{"formula": "one H atom on free-standing pristine hexagonal bilayer SiO2", "xc": "r²SCAN+rVV10", "remark": "not checked against measurements; roughly relaxed, and needn't be a minimum or a saddle", "energy relative to the free atom (held at the neck of the widest channel) [eV]": -0.10}
{"formula": "a-InZnO (In:Zn = 5:1)", "case": "In atom (bonded to 6 O; to 5 O without the defect; 3.98 Å from the defect) at interstitial H (charge -1; as H on metal; nearest metals In at 1.9 Å, In at 1.9 Å, In at 2.1 Å, In at 3.0 Å and In at 3.2 Å)", "xc": "DFT-r2SCAN", "remark": "not checked against measurements; a learned potential made the glass; usually not the lowest form at this charge; without the cell's charged background, about 0.2 eV higher per unit of positive charge; with the core hole its sign may differ", "In 1s binding energy shift in the initial-state approximation, relative to the In mean in the pristine film [eV]": 0.07, "change in the atom's initial-state In 1s binding energy on introducing the defect [eV]": -0.18}
{"formula": "SiI2OC(CH3)(CHC(CH3)(O)) adsorbed on Sc/Si-terminated ScSi(010) (axes c < a < b)", "xc": "optB88-vdW//rev-vdW-DF2", "remark": "the same calculation in rev-vdW-DF2 missed its lab check", "ΔEf (references: CH₄(g), H₂O(g), SiH₄(g), HI(g), H₂(g)) [eV]": -1.49}
{"formula": "gaseous InO2", "case": "name: indium dioxide", "xc": "B2GP-PLYP-D3(BJ)//ωB97X-D3(BJ)", "remark": "not checked against measurements", "vertical ionization energy [eV]": 9.96, "E(neutral) − E(anion) with both at the neutral equilibrium geometry [eV]": 3.61, "electron affinity (adiabatic) [eV]": 3.73, "vertical detachment energy (VDE) of the anion [eV]": 3.88}
{"formula": "clean Cu(100) single-crystal surface", "case": "ordered monolayer of the thiol C18H38S (R-SH → RS* + ½ H2, R = octadecyl), surface density 4.51 molecules per nm², 2 in each cell", "xc": "r²SCAN+rVV10 on rev-vdW-DF2 geometries", "remark": "not checked against measurements; without the metal adatoms that real thiolates bind", "ΔE_rxn per molecule (vs uncoated surface + gas, negative if favourable) [eV]": -3.18}
{"formula": "OH on Se's site in free-standing monolayer 2H-MoSe2", "xc": "DFT-HSE06", "remark": "such sites, shapes and spins missed their lab check", "net spin polarization N_↑ − N_↓ in the +1 charge state [Bohr magnetons]": 0.0, "net spin polarization N_↑ − N_↓ in the 0 charge state [Bohr magnetons]": 1}
{"formula": "reaction 5 Al(C2H5)3(g) + 2 Ni(CH2CHCH2)2(g) → Ni2Al3(s) + 2 Al(CH2CHCH2)(C2H5)2(g) + 11 C2H4(g) + 3 C2H2(g) + 15/2 H2(g)", "xc": "ωB97M(2) with measured sublimation enthalpies and rev-vdW-DF2's formation energy of the solid", "remark": "the same calculation in ωB97M-V missed its lab check", "enthalpy change of the reaction at 298 K [eV]": 12.85}
{"formula": "CH₃OH on F-precovered Mo(110) (10.7 F/nm²)", "case": "surface cell area 1.12 nm²", "xc": "r²SCAN+rVV10//rev-vdW-DF2", "remark": "the same calculation in rev-vdW-DF2 missed its lab check on clean surfaces; the layer rearranges into a lower form than its reference", "surface binding energy of the adsorbate, Eb (negative if bound) [eV]": -1.30, "change in adsorption energy relative to the clean surface (positive = weaker binding) [eV]": -0.34}
{"formula": "PHF + H channel of gas-phase PH₂F dissociation", "xc": "B2GP-PLYP-D3(BJ)//ωB97X-D3(BJ)", "remark": "not checked against measurements", "bond dissociation energy at 0 K [eV]": 3.22}
{"formula": "wurtzite GaN", "sg": "P63mc", "case": "vacancy of Ga, charge -3, atom: N with 3 Ga at 1.84 to 1.85 Å, 2.1 Å from the defect", "xc": "DFT-r2SCAN", "net Bader charge on N in the ground state [e]": -1.58, "Δq_Bader(N) relative to the pristine bulk [e]": 0.03}
{"formula": "polar o-phase (Pca21) HfO₂ (111) film with 5 layers of metal ions and vacuum on both sides", "case": "c as polar axis, F⁻ bound to the positive polar surface and F on O sites of the negative one, areal density 2 per 45 Å² each", "xc": "r²SCAN+rVV10", "remark": "not checked against measurements", "cation layer 1–2 spacing (numbering from the +P face) [Å]": 2.918, "cation layer 2–3 spacing (numbering from the +P face) [Å]": 2.862, "cation layer 3–4 spacing (numbering from the +P face) [Å]": 2.865, "cation layer 4–5 spacing (numbering from the +P face) [Å]": 2.920}
{"formula": "In-doped polar orthorhombic Hf₀.₅Zr₀.₅O₂ (Pca2₁) with In on 12.5% of cation sites and charge-compensating vacancies on 3.12% of O sites", "case": "unstressed, disorder represented by a single Hf₁₄Zr₁₄In₄O₆₂ quasirandom cell", "xc": "DFT (LDA)", "remark": "not checked against measurements; the polar phase is strongly distorted", "mean electronic dielectric constant": 5.24}
{"formula": "In₂O₃ in the amorphous state", "case": "O vacancy holding two H (charge +2)", "xc": "DFT-r2SCAN", "remark": "not checked against measurements; a learned potential made the glass; without the cell's charged background, about 0.2 eV higher per unit of positive charge; with the core hole its sign may differ", "initial-state O 1s binding energy shift (averaged over non-hydroxyl O within 4 Å of the defect, relative to the same atoms in the defect-free structure, mean of 4 sites) [eV]": 0.13, "initial-state O 1s core-level shift (CLS) in binding energy, averaged over non-OH O within a 4 Å radius of the defect versus the same atoms in the pristine host, lowest among 4 defect sites [eV]": 0.06, "initial-state ΔEB(O 1s) (mean for non-hydroxyl O within 4 Å of the defect, referenced to the same atoms in the defect-free cell, highest of 4 sites) [eV]": 0.18}
{"formula": "amorphous 5:1:3 indium-gallium-zinc oxide", "case": "O atom (bonded to 2 In and 1 Ga at 1.85 to 2.12 Å), quenched structure 4, no defects", "xc": "r²SCAN with semicore states", "remark": "such values missed their lab check; a learned potential made the glass", "oxygen-17 quadrupolar coupling C_Q [MHz]": 5.99}
{"formula": "first transition state for Si–O bond cleavage in Si(OSiH₃)₂F-OSiH₃ (SiO₂ cluster model) by HCl in water", "case": "3 further explicit waters, etchant at 1 mol/L, its parts already together, associative path; at this point: Si-Cl forms", "xc": "B3LYP-D4/C-PCM", "interatomic distance r(Si-O) for the bond to the departing group [Å]": 1.652, "magnitude of the imaginary frequency ν‡ [cm⁻¹]": 108, "Si-Cl distance (forming bond) [Å]": 2.511, "forming bond–leaving group bond angle [degrees]": 85}
{"formula": "SiH₃OCH₃ adspecies on the Si termination of NbSi₂(101̄2)", "xc": "RPBE//rev-vdW-DF2", "remark": "the same calculation in rev-vdW-DF2 missed its lab check; some starts fell apart, so it may be short-lived", "surface binding energy of the adsorbate, Eb (negative if bound) [eV]": -0.26, "formation energy relative to CH₄(g), H₂O(g), SiH₄(g) and H₂(g) [eV]": 0.52}